At the r²SCAN+rVV10 level, Al₀.₇₂Si₀.₂₈O₁.₆₄ glass (remark: a learned potential made the glass) shows a density ρ of 2.94 g cm⁻³.
At the r²SCAN+rVV10 level, Bi₀.₆₅Ta₀.₂₂W₀.₁₃O₁.₉₁₅ glass (remark: a learned potential made the glass) shows a vibrational specific heat (harmonic, T = 100 K) of 0.132 kJ/(kg K), a vibrational specific heat (harmonic, T = 150 K) of 0.176 kJ/(kg K), a vibrational specific heat (harmonic, T = 200 K) of 0.209 kJ/(kg K), a vibrational specific heat (harmonic, T = 250 K) of 0.233 kJ/(kg K), a vibrational specific heat (harmonic, T = 300 K) of 0.251 kJ/(kg K) and a vibrational specific heat (harmonic, T = 400 K) of 0.274 kJ/(kg K).
According to r²SCAN+rVV10, Ge₃₃Sb₂₀Se₄₇ glass (remark: a learned potential made the glass; its conductivities tend to be high) has a Cahill-Watson-Pohl minimum thermal conductivity at T = 300 K of 0.32 W/m-K, a high-temperature k_min from the Cahill model of 0.33 W/m-K, a longitudinal speed of sound of 2.60 km s⁻¹ and a transverse sound velocity of 1.44 km s⁻¹.
According to HSE06, a substitutional F impurity at the N site (F_N) in N-Si glass (42.9 at.% Si, balance N) (site-to-site average) (remark: this method failed its lab check in oxides; a learned potential made the glass; the carrier often lies away from the defect) has a (+2/+1) CTL above the VBM of 1.60 eV, a (+2/+1) CTL below the CBM of 2.61 eV, a (+1/0) CTL above the VBM of 0.61 eV, a (+1/0) CTL below the CBM of 3.60 eV, a (0/−1) CTL above the VBM of 2.90 eV and a (0/−1) CTL below the CBM of 1.31 eV.
At the a learned potential level, SiAlOxNy glass (Si:Al = 93:7, O:N = 94:6) shows a density ρ of 2.287 g cm⁻³, an atomic number density of 68.676 atoms/nm³ and a mean cation coordination number of 3.992.
At the r²SCAN+rVV10 level, amorphous Si67Al33 oxynitride with 37% N (remark: a learned potential made the glass) shows a vibrational specific heat (harmonic, T = 100 K) of 0.210 kJ/(kg K), a vibrational specific heat (harmonic, T = 150 K) of 0.369 kJ/(kg K), a vibrational specific heat (harmonic, T = 200 K) of 0.511 kJ/(kg K), a vibrational specific heat (harmonic, T = 250 K) of 0.631 kJ/(kg K), a vibrational specific heat (harmonic, T = 300 K) of 0.732 kJ/(kg K) and a vibrational specific heat (harmonic, T = 400 K) of 0.880 kJ/(kg K).
According to r2SCAN, a substitutional As impurity at the O site (As_O) in O₀.₆₆₆₇Si₀.₃₃₃₃ glass (site-to-site average) (remark: the same calculation in HSE06 failed its lab check; a learned potential made the glass) has a (+1/0) CTL above the VBM of 1.77 eV and a (0/−1) CTL above the VBM of 4.18 eV.
At the r²SCAN+rVV10 level, Sn₀.₇₅Ga₀.₁₆In₀.₀₉O₁.₈₇₅ glass (remark: a learned potential made the glass) shows a Cahill-Watson-Pohl minimum thermal conductivity at T = 300 K of 0.94 W/m-K, a high-temperature k_min from the Cahill model of 1.1 W/m-K, a longitudinal speed of sound of 5.18 km s⁻¹ and a transverse sound velocity of 2.68 km s⁻¹.
At the r²SCAN+rVV10 level, B–N–H glass (51 at.% B, 41 at.% N and 8 at.% H, density 2.849 g/cm³) (remark: a learned potential made the glass; this method failed its lab check; its conductivities tend to be low) shows a κAF at 100 K of 0.466 W/m-K, a κAF at 150 K of 0.881 W/m-K, a κAF at 200 K of 1.30 W/m-K, a κAF at 250 K of 1.68 W/m-K, a κAF at 400 K of 2.47 W/m-K and a κAF at 500 K of 2.78 W/m-K.
According to r²SCAN+rVV10, Si₀.₅₄Al₀.₃₃Ca₀.₁₃O₁.₇₀₅ glass (remark: a learned potential made the glass; the cells have voids) has a vibrational specific heat (harmonic, T = 500 K) of 0.963 kJ/(kg K) and a vibrational specific heat (harmonic, T = 600 K) of 1.02 kJ/(kg K).
According to r²SCAN+rVV10, amorphous Si41Al38Ca21 oxide (remark: a learned potential made the glass) has an average BEC of Al of 2.66 e, an average BEC of Ca of 2.37 e, an average BEC of O of -1.74 e and an average BEC of Si of 3.09 e.
According to r2SCAN, Hf₀.₅₉Al₀.₃₆Zr₀.₀₅O₁.₈₂ glass (remark: a learned potential made the glass) has a zero-frequency dielectric constant of 15.963.